[PBEsol] RaAs2O6 (P-31m), +1.6% uniaxial strain along [1-100]: m_e* = 0.40 m0
[r²SCAN+rVV10] NaInSe2 (I-42d): m_e* = 0.24 m0
[r²SCAN+D3(BJ)] C10F8 (P21/c), at 1 GPa (remark: doubtful): m_e* = 6.51 m0
[r2SCAN] Cs2PdS2 (Immm), on the lattice of Cs2PdSe2: m_e* = 1.30 m0
[PBEsol] chalcopyrite CdSnP2 (I-42d), +1% biaxial strain in the (100) plane: m_e* = 0.03 m0; vs experiment: unstrained CdSnP2 (chalcopyrite, I-42d): electron mass 0.036 m_e (300 K)
[HSE06] corundum-type In2O3 (R-3c): m_e* = 0.20 m0; vs experiment: In2O3 (Ia-3): electron mass 0.3 m_e (crystalline)
[r2SCAN] LiCaLuF6 (P3) (remark: doubtful: the differences between the cells may be largely numerical noise or rounding): m_e* = 0.58 m0
[r²SCAN+SOC] ordered BeSnP1.5As0.5 (C2): m_e* = 0.33 m0